Computed values

Compound & Case & Method & Remark & Result \\
\hline
pristine anatase TiO$_{2}$(101) & F atom (bonded to Cl) of intact adsorbed ClF3, coverage 0.86 per nm² & PBEsol ΔSCF on r2SCAN+rVV10 geometries & its lab check passed, but had no case like this; at best metastable, as a reacted form is lower; less sure, as electrons probably drifted into a level that the hole pulls down & E$_{B}$(F 1s) (adsorbate-free surface E$_{vac}$ = 0, calibrated to one experimental line) 690.71 eV \\
fluorinated m-HfO$_{2}$(-111) at a coverage of 18.3 F atoms nm⁻² & surface F atom (bonded to Hf, and to Al of the adsorbate; 0.1 Å above the adsorbate-free surface's top heavy atom) beside intact adsorbed AlCl3, coverage 0.76 per nm² & PBEsol ΔSCF on r2SCAN+rVV10 geometries & its lab check passed, but had no case like this; the surface is metastable, as it has a lower form; a bond of the surface opens & E$_{B}$(F 1s) (adsorbate-free surface E$_{vac}$ = 0, calibrated to one experimental line) 693.35 eV \\
pristine (0001) facet of hexagonal-phase La$_{2}$O$_{3}$ & F atom (bonded to 3 La of the surface; F-surface La 2.45 to 2.60 Å; one of 2 alike) of reacted NF3 (split into NO (with O from the slab, on La and O) and 3 × F (on La)), coverage 0.83 per nm² & r2SCAN ΔSCF on r2SCAN+rVV10 geometries & its lab check passed, but had no case like this; other products may be lower; a little less sure, as it converged slowly & E$_{B}$(F 1s) (adsorbate-free surface E$_{vac}$ = 0, calibrated to one experimental line) 688.09 eV \\
clean (110) surface of GaAs & F atom (bonded to Ga of the surface) of reacted ClF3 (split into Cl (on As), F (on As) and 2 × F (on Ga)), coverage 0.74 per nm² & r2SCAN ΔSCF on r2SCAN+rVV10 geometries & its lab check passed, but had no case like this; other products may be lower & E$_{B}$(F 1s) (adsorbate-free surface E$_{vac}$ = 0, calibrated to one experimental line) 688.75 eV \\
AlN(0001) with 3/4 ML of F (1 ML = one per top-layer Al atom) & surface F atom (bonded to Al; accepting an H bond from O; level with the adsorbate-free surface's top heavy atom) beside intact adsorbed acetic acid, coverage 1.00 per nm² & PBEsol ΔSCF on r2SCAN+rVV10 geometries & its lab check passed, but had no case like this; the slab has an unscreened polarization field; the slab's own field lowers the top's lines by roughly 0.55 eV against the substrate's; a bond of the surface opens & E$_{B}$(F 1s) (adsorbate-free surface E$_{vac}$ = 0, calibrated to one experimental line) 691.59 eV \\
clean (10-10) surface of GaN & F atom (bonded to 2 Ga of the surface) of reacted NF3 (split into N2 (with N from the slab, on Ga) and 3 × F (on Ga)), coverage 1.01 per nm² & HSE06 ΔSCF on r2SCAN+rVV10 geometries & its lab check passed, but had no case like this; other products may be lower & E$_{B}$(F 1s) (adsorbate-free surface E$_{vac}$ = 0, calibrated to one experimental line) 690.40 eV \\
(001)-oriented monoclinic HfO$_{2}$ on amorphous SiO$_{2}$ & added F atom (bonded to 2 Hf at 2.08 to 2.10 Å with an angle of 153°; 0.9 Å into the monoclinic HfO2 from the interface) at an O vacancy with added 2 F (charge 0; 0.1 Å into the amorphous SiO2 from the interface) in a stack & PBEsol ΔSCF on HSE06 geometries & atoms' shifts narrowly missed their lab check; one small model of the interface; atoms move off their sites & core-level F 1s binding energy (from the valence band maximum of monoclinic HfO2, calibrated to one measured line) 683.36 eV \\
amorphous SiO2 on amorphous InGaZnO4 (model 2) & added F atom (bonded to 1 Si at 1.57 Å; 2.8 Å into the amorphous SiO2 from the interface) at an O vacancy with added 2 F (charge 0; 5.3 Å into the amorphous SiO2 from the interface) in a stack & r2SCAN ΔSCF on HSE06 geometries & atoms' shifts narrowly missed their lab check; one small model of the interface & F 1s BE vs. amorphous InGaZnO$_{4}$ VBM (calibrated to one measured line) 684.79 eV \\
SiO$_{2}$/Si$_{0.25}$Ge$_{0.75}$(001) stack (unstrained substrate) & added F atom (bonded to 1 Ge at 1.75 Å; 1.0 Å into the amorphous SiO2 from the interface) at a Ge dangling bond (backed by two Ge and one Si) with added F (charge 0; 0.2 Å into the amorphous SiO2 from the interface) in a stack & r2SCAN ΔSCF on HSE06 geometries & atoms' shifts narrowly missed their lab check; one small model of the interface; the alloy is an ordered stand-in & F 1s BE referenced to the Si$_{0.25}$Ge$_{0.75}$ VBM (calibrated to a single experimental peak) 684.22 eV \\
bare Cu2O(111) & F atom (bonded to C; one of 6 alike) of intact adsorbed hexafluoroacetylacetone (enol), coverage 0.81 per nm² & r2SCAN ΔSCF on r2SCAN+rVV10 geometries & its lab check passed, but had no case like this; another termination may be more stable; the surface is metastable, as it has a lower form; includes a rearrangement of the slab; at best metastable, as a reacted form is lower; less sure, as electrons probably drifted into a level that the hole pulls down & E$_{B}$(F 1s) (adsorbate-free surface E$_{vac}$ = 0, calibrated to one experimental line) 692.50 eV \\
Si0.5Ge0.5(100), with OH on each dimer's Si and H on its Ge, on alternate sides of the row & F atom (in F5W; bonded to W; accepting an H bond from O; one of 5 alike) of the adsorbed product of the step O-H* + WF6 → O-WF5* + HF, coverage 0.82 per nm² & PBEsol ΔSCF on r2SCAN+rVV10 geometries & its lab check passed, but had no case like this; one random arrangement of the alloy; the product may have lower forms; less sure, as electrons probably drifted into a level that the hole pulls down & E$_{B}$(F 1s) (adsorbate-free surface E$_{vac}$ = 0, calibrated to one experimental line) 689.79 eV \\
Al$_{2}$O$_{3}$ film on the GaN(0001) substrate & added F atom (bonded to 1 Al at 1.78 Å; 0.5 Å into the amorphous Al2O3 from the interface at the Ga face (0001) of GaN) at an O vacancy with added 2 F (charge 0; 0.7 Å into the amorphous Al2O3 from the interface at the Ga face (0001) of GaN) in a stack & HSE06 ΔSCF & atoms' shifts narrowly missed their lab check; one small model of the interface; the glass has partly ordered & F 1s BE referenced to the GaN VBM (calibrated to a single experimental peak) 683.16 eV \\
clean (110) surface of In$_{0.5}$Ga$_{0.5}$As & F atom (in F3S, which has no bond to the surface; bonded to S; F-S 1.58 Å) of reacted SF6 (split into F3S (with no bond to the surface), F (on In), F (on As) and F (on Ga)), coverage 0.69 per nm² & r2SCAN ΔSCF on r2SCAN+rVV10 geometries & its lab check passed, but had no case like this; the alloy is an ordered stand-in; other products may be lower; less sure, as electrons probably drifted into a level that the hole pulls down & E$_{B}$(F 1s) (adsorbate-free surface E$_{vac}$ = 0, calibrated to one experimental line) 692.72 eV \\
(110) surface of molybdenum with a 2×1 superstructure of oxygen in threefold hollows at half-monolayer coverage & F atom (bonded to C, and to Mo of the surface) of intact adsorbed CF2, coverage 0.89 per nm² & RPBE ΔSCF on r2SCAN+rVV10 geometries & its lab check passed, but had no case like this & F 1s binding energy (referenced to the Fermi level, calibrated to one measured line) 685.39 eV \\
clean W(110) surface & F atom (bonded to 3 W of the surface; one of 2 alike) of reacted SF4 (split into S (on W) and 4 × F (on W)), coverage 0.88 per nm² & RPBE ΔSCF on r2SCAN+rVV10 geometries & its lab check passed, but had no case like this; other products may be lower & F 1s binding energy (referenced to the Fermi level, calibrated to one measured line) 684.90 eV \\
Al2O3 on As-terminated In0.5Ga0.5As(001) & added F atom (bonded to 1 Al at 1.77 Å; 0.5 Å into the amorphous Al2O3 from the interface) at an As dangling bond (backed by one Al, one Ga and one In) with added F (charge -2; 0.1 Å into the In0.5Ga0.5As from the interface) in a stack & HSE06 ΔSCF & atoms' shifts narrowly missed their lab check; one small model of the interface; the alloy is an ordered stand-in; the passivant doesn't stay bonded at the defect; the defect has rebonded away from its first site & F 1s BE referenced to the In$_{0.5}$Ga$_{0.5}$As VBM (calibrated to a single experimental peak) 684.35 eV \\